Calculations on Rb₂ZnCdOSe₂ (space group Cm, #8) with r2SCAN+D4 (remark: doubtful: it includes the strain energy of another functional's geometry) yield a mixing energy relative to Rb₂Cd₂OSe₂ and Rb₂Zn₂OSe₂ in the C2/m structure of 8.403 meV per atom.